Computed values

## ordered Na0.5Li0.5Zr2N3 [P3112, No. 151]
r2SCAN meta-GGA results
atomic volume: 12.1 A^3/atom

## MoW2Ta [Fm-3m, No. 225]
r2SCAN meta-GGA results
atomic volume: 16.2 A^3/atom